Computed values

lanthanum copper zinc silicide La2CuZnSi2 (P-6m2, No. 187); DFT-r2SCAN; average interband dielectric loss factor ε″ over the 800–2500 nm band 18
Hf2Co intermetallic (Pnma, No. 62); DFT-r2SCAN; Re εr at 633 nm wavelength 5.2; imaginary part of the relative permittivity at 633 nm 22
SrPd2Sb (Pnma); DFT-r2SCAN; principal EFG component Vzz at the Sr site 1.97 ×10²¹ V/m²; η of the EFG at Sr 0.27; absolute value of the nuclear quadrupole coupling constant of strontium 14.5 MHz; highest ν_NQR(Sr) 2.41 MHz; principal EFG component Vzz at the Pd site 7.36 ×10²¹ V/m²; η of the EFG at Pd 0.86
cesium manganese gold sulfide Cs2MnAuS4 (Amm2, No. 38); r²SCAN+rVV10; electron effective mass along a 0.29 mₑ; effective electron mass in the b direction 2.6 mₑ; effective electron mass in the c direction 3.6 mₑ